Calculated properties

GGA-PBEsol run on rhombohedral As₆Ga₅In₂P [R3m] finished: energy of formation = -0.26 eV/atom
DFT-LDA run on D019 InNi₃, -2.4% uniaxial strain along [0001] finished: density of states within about 0.2 eV of the Fermi level = 1.225 states/eV per atom, spin polarisation near the Fermi level = -18.47 %, largest spin moment on one atom = 0.107 μB